{"formula": "Ga2AlAsSb2", "sg": "Imm2", "case": "neutral vacancy on the Ga sublattice (V_Ga) (next to 2 As and 2 Sb), relative to the pure elements, supercell of 30 atoms", "xc": "DFT (PBEsol)", "formation energy [eV]": 2.31}